Computed values

crystal	space group	case	lab value	method	theoretical VBM–CBM gap [eV]
ZrCoPt2	-	(100) film, about 8 Å thick ({110} on the underlying tetragonal axes), with Ni for the outermost Co	-	DFT (PBEsol)	0.0
In2Al2NP3(11-20) surface	P3m1	thickness t = 5.8 Å	-	HSE12s	1.9
PtPdTe3S	P3m1	atomically thin sheet, 1-layer slab	-	HSE06+D3(BJ)	0.0
Ti2Co	I4/mcm	(100) surface, 8.7 Å film	bulk Ti2Co (Fd-3m): band gap 0 eV (a metal, no gap)	HSE06 hybrid DFT	0.0
MgFeRhPt(110) surface	F-43m	thickness t = 8.6 Å	-	HSE06 hybrid DFT	0.0
AuCu4Ag2In2	C2/m	-	-	r2SCAN meta-GGA	0.0
MoPt2SiGe2	Pmc21	-	-	HISS	0.0
Ir8Si3Ge	Pm	-	-	r2SCAN meta-GGA	0.0
Au3CuIn2Sn6(10-10) surface	P-3m1	thickness t = 7.6 Å	-	HSE06 hybrid DFT	0.0
Ag7Cu3	P4/mmm	(101) surface, 8.5 Å film	-	HISS	0.0
Au2Bi3(0001) surface	P63/mmc	thickness t = 20.0 Å	-	HSE06 hybrid DFT	0.0
NiCu3	-	(001)-oriented slab, film thickness ca. 13 Å, Miller–Bravais indices {10-10} in the hexagonal parent, Ag substitution at the outermost Cu positions	-	HSEsol	0.0
NbNi(101) surface	P4/mmm	thickness t = 13.2 Å	-	HSE06 hybrid DFT	0.0
W4Mo4SeSTe14	P1	-	-	r2SCAN meta-GGA	0.8
Mg2ZnS2Se	Cmc21	-	-	r²SCAN+D3(BJ)-ATM+SOC	3.3
Hf2MoO6	C2/m	-	-	PBEsol+DMFT	0.0